First-principles data

PtY2Te [R-3m]
functional: HISS
near-Fermi-level density of states (DOS, window half-width ≈ 0.2 eV): 0.462 states/eV per atom
average Fermi velocity: 3.762 10⁵ m/s

ZnSr2Ba [P4/mmm], (110) surface plane, 11.2 Å thick film
functional: r2SCAN+SOC
near-Fermi-level density of states (DOS, window half-width ≈ 0.2 eV): 1.213 states/eV per atom

CuAg9 [P4/mmm]
functional: MS0
near-Fermi-level density of states (DOS, window half-width ≈ 0.2 eV): 0.275 states/eV per atom

Y2Sb [P4/nmm], (001) surface plane, 8.4 Å thick film
functional: DFT (PBEsol)
near-Fermi-level density of states (DOS, window half-width ≈ 0.2 eV): 0.860 states/eV per atom

GaRhSr [P4/nmm], (100) surface plane, 8.7 Å thick film
functional: optB88-vdW
remark: doubtful
near-Fermi-level density of states (DOS, window half-width ≈ 0.2 eV): 0.524 states/eV per atom

Ga2MoNb2 [P4/mbm], (101) surface plane, 10.9 Å thick film
functional: hybrid DFT (HSE06)
near-Fermi-level density of states (DOS, window half-width ≈ 0.2 eV): 0.418 states/eV per atom

Ti6Co7 [R-3m], (10-11) surface, 12.1 Å film
functional: DFT (PBEsol)
near-Fermi-level density of states (DOS, window half-width ≈ 0.2 eV): 1.394 states/eV per atom
spin polarisation of the electronic states near the Fermi level: -5.75 %

Ti5GeSb2 [I4/mcm], (101) surface plane, 6.9 Å thick film
functional: DFT-LDA
near-Fermi-level density of states (DOS, window half-width ≈ 0.2 eV): 1.346 states/eV per atom